AuAlSe₂ (space group No. 72), at T = 300 K by r²SCAN+rVV10 → force from third-order IFCs as % of that from second-order IFCs at classical thermal displacements 19, four-phonon share of heat-carrying phonon scattering in per cent 17, percentage of lattice thermal conductivity from wave-like tunnelling 2
monoclinic Li₂Fe(SO₄)₂ by r²SCAN+U and HSE06 → static dielectric constant κ 5.8
C₁₄H₁₀O₆U (space group No. 12) by r²SCAN and r²SCAN+rVV10 → static dielectric constant κ 4.4
Mn6OF11 (space group C2) by r²SCAN+U (remark: may be too low, without LO-TO splitting) → high-frequency edge of the phonon DOS 542 cm⁻¹
half-Heusler ScPdBi (space group F-43m) by DFT (r2SCAN) → mean phonon frequency 138 cm⁻¹, Debye temperature from the mean lattice vibrational frequency 265 K, width of the widest forbidden frequency range between phonon bands 27 cm⁻¹, zero-point vibrational energy (ZPVE) 25.7 meV per atom, gravimetric heat capacity at constant volume (298 K) 0.199 J/g·K
Sr₂Cu(HSeO₃)₂(SeO₃)₂ (space group No. 2) by DFT (r2SCAN) → phonon free energy F_ph(50 K) 87 meV per atom, phonon free energy F_ph(100 K) 85 meV per atom, phonon free energy F_ph(200 K) 73 meV per atom, phonon free energy F_ph(298 K) 54 meV per atom, phonon free energy F_ph(600 K) -38 meV per atom, phonon free energy F_ph(1000 K) -213 meV per atom
TlYTe₂ (space group No. 166) by r²SCAN+rVV10 → Tl-projected mean phonon frequency 43 cm⁻¹, Y-projected mean phonon frequency 128 cm⁻¹, Te-projected mean phonon frequency 94 cm⁻¹
BaY₂O₄ (space group No. 63) by DFT (r2SCAN) → rms vibrational amplitude of Ba in the a direction at 298 K 0.074 Å, Ba rms displacement from equilibrium along b, ⟨u_b²⟩^(1/2), at 298 K 0.090 Å, rms displacement of Ba along c at 298 K 0.085 Å, rms vibrational amplitude of Y in the a direction at 298 K 0.070 Å, Y rms displacement from equilibrium along b, ⟨u_b²⟩^(1/2), at 298 K 0.074 Å, rms displacement of Y along c at 298 K 0.070 Å
Sr₂GeS₄ (space group No. 40) by r²SCAN+rVV10 and r²SCAN → elastic stiffness constant C44 21.0 GPa, elastic stiffness constant C55 19.6 GPa, elastic stiffness constant C66 21.9 GPa
ScTaO₄ (space group No. 30) by DFT (r2SCAN) → switching energy barrier ΔE (upper limit) 65.4 meV per atom, upper bound on the polar well depth 48.0 meV per atom, E_nonpolar − E_polar 48.0 meV per atom
MgHf₂O₅ (space group No. 63) by DFT (r2SCAN) → high-frequency edge of the phonon DOS 799 cm⁻¹, highest LO phonon frequency at Γ 799 cm⁻¹, mean phonon frequency 362 cm⁻¹, Debye temperature from the mean lattice vibrational frequency 694 K, width of the widest forbidden frequency range between phonon bands 0 cm⁻¹, zero-point vibrational energy (ZPVE) 67.3 meV per atom
full-Heusler Sr₂AuBi by r²SCAN+rVV10 and r²SCAN → dimensionless Fröhlich coupling strength for electrons 0.224, binding energy of the electron polaron 3.3 meV, polaron mass for electrons 0.15 mₑ, Frohlich coupling strength for holes 0.195, polaron binding energy E_p (holes) 2.9 meV, polaron mass for holes 0.15 mₑ